First-principles data

crystal, system, theory, remark, result
rhombohedral LaAlO3, Ca-for-La substitution paired with interstitial H, PBE0, -, E_b for Ca_La (q = 0) + H_i (q = +1) → (Ca_La–H_i) (q = +1) (energy released on pairing) 0.38 eV; E_b for Ca_La (q = -1) + H_i (q = +1) → (Ca_La–H_i) (q = 0) (energy released on pairing) 0.46 eV; E_b for Ca_La (q = -1) + H_i (q = -1) → (Ca_La–H_i) (q = -2) (energy released on pairing) -0.08 eV
m-ZrO2, N-for-O substitution paired with a Sr-for-Zr substitution, r²SCAN, N_O–Sr_Zr(0) is lower with its parts further apart, E_b for N_O (q = +2) + Sr_Zr (q = -2) → (N_O–Sr_Zr) (q = 0) (energy released on pairing) 1.35 eV